Simulation summary

Task: estimate the transition-state theory on optB88-vdW//r2SCAN+rVV10 result for the reaction O-H* + Hf(NMe2)4 → O-Hf(NMe2)3* + HNMe2 (Hf(NMe2)4 = tetrakis(dimethylamido)hafnium) at a full inhibitor layer of dichlorodimethylsilane (bound by SiMe2Cl2 + H* → SiC2H6Cl* + HCl; 2.8 per nm²), less one molecule per cell, on amorphous SiO2 with 4.1 OH/nm² (1.45 nm² cell, gas at 10 Pa) (remark: not checked against measurements; from a constrained structure, not a true saddle; one patch of a glass that a learned potential made; the slab has a lower form; with estimated vibrations).
Answer: Arrhenius activation energy E_a with the adsorbed state as initial state, T = 250 °C 0.10 eV, log10 of the rate constant from the adsorbed state in s⁻¹ at 250 °C 8.9, log10 of the back-reaction rate constant in s⁻¹ at 250 °C 2.5 and log10 of the reaction probability at 250 °C -0.8